Ti8CN3 (C222), +3.6% biaxial strain in the (001) plane | PET-MAD-S 1.6 (machine-learned potential) | cell volume per atom 13 Å3/atom
Hg3S2Se (No. 156), P = 3 GPa | DFT-PBE | cell volume per atom 27 Å3/atom
Ag2Cu2Al (No. 160), (0001) in-plane biaxial strain of -0.8% | DFT-PBEsol | cell volume per atom 14 Å3/atom
Ruddlesden-Popper Sr2SnO4 (No. 139) | PET-MAD-S 1.6 (machine-learned potential) | cell volume per atom 15 Å3/atom